Simulation summary

When a surface O atom (bonded to Si, and to Sn of the adsorbate; 0.4 Å below the adsorbate-free surface's top heavy atom) beside the adsorbed product of the step O-Sn(NMe2)3* + H → O-Sn(NMe2)2* + HNMe2 (earlier: Sn(NMe2)4 binds at O-H and loses NMe2 as HNMe2) on (101) face of alpha-cristobalite SiO<sub>2</sub> carrying 4.9 hydroxyls per square nanometre as single silanols (surface coverage 0.61 nm⁻²) is calculated with PBEsol ΔSCF on r2SCAN+rVV10 geometries (remark: its lab check passed, but had no case like this; the product may have lower forms), the oxygen 1s ionisation energy referred to the adsorbate-free surface's vacuum level after calibration against a single measured line is 536.40 eV and the E<sub>B</sub>(O 1s) − E<sub>B</sub>(substrate O 1s) is -1.55 eV. When a free-standing (111) nanofilm (thickness 3.08 nm) of Ag [Fm-3m] (thickness 13 ML, temperature 300 K, current direction [1-21]) is calculated with r²SCAN (remark: not checked against measurements), the ballistic conductance normalised to width is 33.6 G₀/nm, the ballistic conductance per unit cross-sectional area is 0.844 ×10¹⁵ S/m², the ballistic conductance per unit area relative to bulk is 0.973 and the conductivity relative to bulk at the same constant relaxation time is 0.948.